DFT results

| formula | symmetry | theory | shear modulus [GPa] | Young's modulus [GPa] |
|---|---|---|---|---|
| AlAs$_2$NaSe$_2$Sr$_3$ | P2/m | r2SCAN+rVV10 | 31 | 76 |
| GeSi2O6 | C2 | r²SCAN | 38 | 88 |
| O$_4$PdS | C2/c | r²SCAN | 12 | 32 |
| Sc$_3$Si$_4$Y$_2$ | Pnma | LDA | 63 | 157 |
| NiTe$_{14}$Zr$_7$ | P3 | r²SCAN | 15 | 37 |
| B$_2$Co$_2$CrW | Pmn2$_1$ | r²SCAN | 183 | 454 |
| Ga$_9$K$_7$S$_{16}$ | P$\bar{1}$ | r2SCAN+rVV10 | 16 | 41 |
| Co$_6$Fe$_4$MnSi | Immm | r²SCAN | 123 | 309 |
| B$_4$Mo$_2$V | Immm | r²SCAN | 217 | 528 |
| K$_2$Se$_2$Zn | Ibam | r²SCAN | 11 | 30 |
| LaO$_4$Ta | C2/c | r²SCAN | 60 | 157 |
| La7Cu8RhO16 | P-1 | r²SCAN | 25 | 69 |
| Ca5Y4Ge10 | Cmmm | r²SCAN | 42 | 103 |
| α-Na2S2 | P-62m | r2SCAN+rVV10 | 16.6 | 42.5 |
| Al$_6$Mg$_4$O$_{12}$Te | I$\bar{4}$3m | r²SCAN | 42 | 110 |
| NH4CdCl3-type HfSe$_3$Sr | - | r²SCAN | 36 | 91 |
| CaCrO4 | I41/amd | r²SCAN | 31 | 82 |
| Ca$_2$Ru$_2$Ta | I4/mmm | r²SCAN | 34 | 87 |
| CsGa$_2$Ru$_4$Sb$_2$ | P4/mmm | PBEsol | 35 | 87 |
| NaSr3O3F | I-43m | PBEsol | 43 | 107 |
| CmSiO4 | I41/amd | r²SCAN | 60 | 157 |
| ordered Ba$_{0.5}$Sr$_{0.5}$Ca$_2$Ru$_4$Si$_4$ | Amm2 | r²SCAN | 37 | 86 |
| Li2YBiTe | R-3m | r2SCAN+D4 | 13 | 32 |
| Ir$_2$Zn$_{11}$ | I$\bar{4}$3m | r²SCAN | 54 | 143 |